Computed values

formula & space group & system & theory & remark & isotropic ²⁵Mg hyperfine coupling a [MHz] & axial ²⁵Mg hyperfine coupling b (A∥ = a + 2b) [MHz] \\
\hline
MgO & Fm-3m & Li on Mg's site next to Li on Mg's site, charge 0, spin 1, about D2h symmetry, nucleus: Mg with 6 O at 2.07 to 2.12 Å, 2.12 Å from the atom with the most spin, mean of 4 alike & DFT-HSE06 & HSE06, which gave the structure, may spread the hole too far; the isotropic part lacks core polarization & 1.19 & -0.11 \\
4H-silicon carbide & - & Mg replacing Si next to As replacing Si, 4H polytype, charge +1, spin 1, on the hexagonal site of Si and the quasi-cubic site of Si, about Cs symmetry, nucleus: Mg with 4 C at 2.07 to 2.13 Å, part of the defect, 2.13 Å from the atom with the most spin & DD-PBE0 on HSE06 geometries & the isotropic part lacks core polarization & 6.90 & 1.69 \\